| Crystal | Case | Method | Remark | Imaginary vibrational frequency of H in the fixed host (lowest of three modes) [cm⁻¹] | Median of the three hydrogen vibration frequencies in the frozen-host approximation [1/cm] | ω<sub>max</sub> of the three H vibrational modes in the frozen-host approximation [1/cm] |
|---|---|---|---|---|---|---|
| added hydrogen atom in amorphous Ru<sub>50</sub>Ta<sub>50</sub> | in one cell, at the highest saddle of the easiest endless path, with nearby atoms Ta 1.83, Ta 1.85, Ta 1.88 Å away | DFT-r2SCAN | a learned potential made the glass | 714 | 1619 | 1791 |